| crystal | case | functional | remark | ΔE_sol (reactant NH3, product H2O) [eV per N] |
|---|---|---|---|---|
| isolated slab with 6 metal-atom layers built from bulk P42/nmc Hf0.5Zr0.5O2 in the (101) orientation | indexed on a 3.6 × 3.6 × 5.2 Å cell, Hf and Zr in alternate planes, with 2 H2O taken up on each face, doped with 2 N for O and 1 O vacancy per 45 Å² cell, dopants in the second cation layer at the face with the higher vacuum level before doping | LDA on r2SCAN+rVV10 geometries | not checked against measurements; includes a lasting rearrangement of the host | 2.610 |